Q: What does r2SCAN+rVV10//rev-vdW-DF2 give for CH3NH2 on Si-terminated CoSi2(111) (remark: the same calculation in rev-vdW-DF2 missed its lab check)?
A: The surface binding energy of the adsorbate, E_b (negative if bound) is -1.38 eV and the reaction energy to form it from the gases CH4, NH3 and H2 is -0.23 eV.

Q: What does r²SCAN give for an O atom (bonded to 1 In and 2 Ga; 3.28 Å from the defect) at an O vacancy holding one H (charge +1; as H on metal; the missing O was bonded to 1 In and 2 Ga; nearest metals Ga at 1.9 Å, In at 2.5 Å, Ga at 2.9 Å, Ga at 2.9 Å and Ga at 3.3 Å) in amorphous mixed oxide of indium, gallium and zinc in the atomic proportions 1:4:1 (remark: not checked against measurements; a learned potential made the glass; without the cell's charged background, about 0.2 eV higher per unit of positive charge; with the core hole its sign may differ)?
A: The O 1s BE shift (initial state only) vs. mean O BE of the defect-free film is 0.16 eV and the initial-state O 1s core-level binding energy shift relative to the same atom in the defect-free structure is 0.17 eV.